Simulation summary

With r2SCAN on r2SCAN+rVV10 geometries, we obtain for reacted CO2 (inserted into a surface Si-O bond) on dried amorphous SiO2, with strained, exposed Si and 1.4 free OH per nm² (coverage 0.69 per nm²) (remark: one small patch, and a learned potential made the glass; the surface is metastable, as it has a lower form; other products may be lower) a change in vacuum level on adsorption (after minus before) of 0.50 eV.